orthorhombic LaInO3 (Pnma), H substituting for O (3-fold site), 1 in 24
functional: HSE06
calculated maximum gap around the Fermi energy: 4.380 eV
calculated energy gap between occupied and unoccupied states: 0.000 eV

Mg3Ga (R-3m, no. 166), Si_Ga (site 1 of 2), on 1 of 8 sublattice sites
functional: r2SCAN
ΔE_sub: 0.5 eV

Y2HfN3 (I4/mmm), La substituting for Y, 1 in 10
functional: HSE06
remark: doubtful: it includes the strain energy of another functional's geometry
ΔE_sub: 1.7 eV

Sr2Au6Zn3 (R-3c, no. 167), neutral Vac_Sr, 44-atom simulation cell, with respect to the elemental phases
functional: r2SCAN
ΔEf: 3.4 eV

CaAuAl2 (Cmcm, no. 63)
functional: TM
DOS within ~0.2 eV of EF: 0.304 states/eV per atom

K2TeI4 (I4/mmm, no. 139), neutral Vac_I, 28-atom simulation cell, with respect to the elemental phases
functional: PBEsol+D3
ΔEf: 2.5 eV

Sc3CoIn (P63/mmc), (10-10) surface, 5.9 Å film
functional: HSE06
DOS within ~0.2 eV of EF: 0.992 states/eV per atom

Co3Si (P6_3/mmc, no. 194), Mg_Si, on 1 of 6 sublattice sites
functional: AM05
spin polarisation in the vicinity of the Fermi level: -55.30 %
net spin magnetization integrated over the cell: 19.69 μB
maximum spin magnetic moment on a single atom: 1.148 μB

Sc6SbAs3S2 (P-1)
functional: r2SCAN
DOS within ~0.4 eV of EF: 0.325 states/eV per atom

NbWSi2C4 (11-20) (P3m1, no. 156), film thickness 6.3 Å
functional: HISS
workfunction: 4.4 eV

MoAl, (100) film, about 8 Å thick
functional: LDA
DOS within ~0.2 eV of EF: 0.892 states/eV per atom

Sc2Pd5Al (Pbam, no. 55), Pt_Pd (next to 2 Al, 7 Pd and 4 Sc), on 1 of 20 sublattice sites
functional: HSE06
DOS within ~0.4 eV of EF: 0.407 states/eV per atom

TaIr (110) (I4_1/amd, no. 141), film thickness 9.6 Å
functional: r2SCAN+rVV10
workfunction: 3.9 eV

ilmenite-type NiTiO3 (11-20), film thickness 7.5 Å
functional: r2SCAN+rVV10
remark: not the ground state
total magnetic moment per atom: 0.4 Bohr magnetons per atom

CoPtNi3Al3 (Pm, no. 6), neutral Vac_Al (site 2 of 3), 24-atom simulation cell, with respect to the elemental phases
functional: OFR2
remark: doubtful: it includes the strain energy of another functional's geometry
ΔEf: 3.1 eV

SnPtS2Te2 (Pm, no. 6), As_Te (next to 1 Pt and 2 Sn), on 1 of 8 sublattice sites
functional: rVV10
remark: doubtful: it relaxed to a cell whose proportions differ from the given one's by over 8%
DOS within ~0.4 eV of EF: 0.351 states/eV per atom

K3GaH6 (Fm-3m, no. 225)
functional: r2SCAN+D3(BJ)
volume per atom: 15 A^3/atom

ordered In0.5Ga0.5P0.5As0.5 (P2, no. 3), neutral In_As (site 2 of 2), 24-atom simulation cell, with respect to the elemental phases
functional: PBEsol
remark: doubtful
ΔEf: 2.0 eV

SrRh2As2 (I4/mmm, no. 139)
functional: LDA
DOS within ~0.2 eV of EF: 0.676 states/eV per atom

Au6Sn2Bi (001) (C2/c, no. 15), film thickness 7.0 Å
functional: r2SCAN
DOS within ~0.2 eV of EF: 0.326 states/eV per atom

Fe11Si5 (Pm-3m, no. 221), Co_Fe (next to 3 Fe and 5 Si), on 1 of 22 sublattice sites
functional: r2SCAN
remark: doubtful: it includes the strain energy of another functional's geometry
ΔE_sub: -0.6 eV

La3Pd4Zn4 (C2/m), Ge substituting for Zn, 1 in 12
functional: PBEsol
DOS within ~0.4 eV of EF: 0.547 states/eV per atom

Zr3Pt3ZnAl2 (Amm2, no. 38)
functional: HSEsol+SOC
calculated energy gap: 0.0 eV

HfRhPtZn (I-4m2, no. 119), neutral Vac_Pt, 32-atom simulation cell, with respect to the elemental phases
functional: HSE06
remark: doubtful: it includes the strain energy of another functional's geometry
ΔEf: 3.4 eV

Ni5AuCu2In4 (P3m1), Ag substituting for Cu (next to 3 Au, 5 In and 6 Ni), 1 in 6
functional: AM05
DOS within ~0.4 eV of EF: 0.527 states/eV per atom

ordered Ta0.125Nb0.875 (I4/mmm, no. 139), neutral Vac_Ta, Ta-rich environment, 32 atoms per supercell
functional: PET-MAD-S 1.6 (machine-learned potential)
ΔEf: 2.6 eV

InGa2Al4N7 (R3m, no. 160), neutral Vac_Al (site 4 of 4), supercell of 42 atoms
functional: optB88-vdW
remark: doubtful: the moment doesn't fit the electron count, so bands are partly filled on this k-mesh
net spin magnetization integrated over the cell: 2.75 μB
maximum spin magnetic moment on a single atom: 0.505 μB

Sb2Se3 (010) (P2_1/m, no. 11), film thickness 8.0 Å
functional: PET-OMat-S (machine-learned potential)
surface energy γ: 0.2 J/m^2

KAuCl2 (C2/m)
functional: r2SCAN+SOC
remark: doubtful: it includes the strain energy of another functional's geometry
E_form: -1.2 eV per atom

Mg2TiAu3 (101) (P4/mmm, no. 123), film thickness 6.0 Å
functional: r2SCAN
total magnetic moment per atom: 0.2 Bohr magnetons per atom

MnRh2Ga (Fm-3m, no. 225), Ni_Mn, with 25% nickel
functional: v2-sregTM
DOS within ~0.4 eV of EF: 0.583 states/eV per atom
spin polarisation in the vicinity of the Fermi level: 34.87 %
net spin magnetization integrated over the cell: 15.13 μB
maximum spin magnetic moment on a single atom: 3.580 μB

CsLi2BiBr6 (R-3), (11-20) surface, 6.9 Å film
functional: HSE06
surface energy γ: 0.1 J/m^2